DFT results

Compound & Case & Functional & Remark & Impurity segregation energy from substitutional solution in bulk molybdenum, energetically most favourable site (negative if bound) [eV] \\
\hline
Zn at the Σ3 (111)[1-10] symmetric tilt grain boundary in bcc Mo & one solute atom per 0.69 nm² & RPBE & the same calculation in r2SCAN missed its lab check & -0.46 \\